Computed values

gaseous OsO2F⁺, cation of: fluorodioxoosmium by ωB97M-V//ωB97X-D3(BJ) -> ground-state spin multiplicity 1
gaseous Si(OtBu)2, name: bis(tert-butoxo)silicon by ωB97M-V//ωB97X-D3(BJ) -> ground-state spin multiplicity 1
gaseous IrO2Cl2⁺, cation of: dichlorodioxoiridium by ωB97M-V//ωB97X-D3(BJ) -> ground-state spin multiplicity 1
gaseous MnMe⁺, cation of: methylmanganese by ωB97M-V//ωB97X-D3(BJ) -> ground-state spin multiplicity 6